Computed values

Crystal	Space group	Case	Functional	Remark	Upper limit of the stable charge-state range [e]	Lowest value of q among the stable charge states [e]
HfZrO4	P21	Pd on Hf's site, an ordered alloy	r2SCAN with HSE06 band edges	a further charge may be stable	1	-4